TiMo (Cmmm) (+3% uniaxial strain along [001]) was studied in r2SCAN (remark: doubtful), where its energy relative to the unstrained cell equals 6.557 meV/atom.
NiSc2SnO6 (P-6m2) was studied in r2SCAN (remark: doubtful: it includes the strain energy of another functional's geometry), where its energy of formation equals -2.51 eV/atom.